Compound & Symmetry & System & Theory & DOS within ~0.4 eV of E$_{F}$ [states/eV per atom] \\
\hline
ordered Hf$_{0.5}$Ti$_{0.5}$S$_{0.5}$Se$_{1.5}$ & P3m1 & $\mathrm{Sb_{Se}}$ defect (site 6 of 6), 1 in 18 & HSE06+D3(BJ) & 0.196 \\
ordered TaW$_{0.5}$Mo$_{0.5}$S$_{4}$ & Imm2 & $\mathrm{Br_{S}}$ defect (site 4 of 4), 1 in 16 & LDA & 0.413 \\